DFT results

## SnMgSe2 [Pmc2_1, #26], same cell size and shape as PbMgSe2
HSE06 results
computed direct band gap: 2.253 eV
hole conductivity effective mass (directional harmonic mean): 0.661 m0

## W2V2S5Te3 [Pm, #6], -2.25% (100) biaxial strain
PBEsol+DMFT results
maximum PM-phase persistent d-shell moment: 0.401 Bohr magnetons
largest instantaneous d-shell magnetic moment: 1.877 Bohr magnetons
effective mass enhancement: 1.246

## V3MoC4 [P4/mmm]
HISS results
computed band-gap energy: 0.00 eV

## Be12Ti [I4/mmm, #139]
PBEsol results
N(E) within ~0.4 eV of EF: 0.212 states/eV per atom

## MnTaMoIr [P-43m, #215]
r²SCAN results
remark: doubtful
V/N: 15.3 Å^3/atom

## Ga2PAs [Cm], +3% biaxial strain in the (010) plane
r²SCAN results
longest As bond length in the first coordination shell: 2.512 Å
out-of-plane strain ε⊥ for the (010) orientation: -1.298 %

## RhSnTe [P2_1/c, #14], pressure: 0.5 GPa
r²SCAN results
computed band-gap energy: 0.24 eV

## In2SnTe [I-42d, #122]
PBEsol results
formation energy from the elements: -0.10 eV atom⁻¹

## Sb3S4 [R-3m, #166]
vdW-DF3-opt2 results
V/N: 24.3 Å^3/atom

## Ag2CaBr4 [C2/m, #12]
DD-r2SCANH results
computed band-gap energy: 4.41 eV

## ZrSn3S5Te3 [P3m1]
rev-vdW-DF2 results
V/N: 26.2 Å^3/atom

## RhSn2 [Cmce, #64], +2% (010) biaxial strain
TM results
N(E) within ~0.4 eV of EF: 0.388 states/eV per atom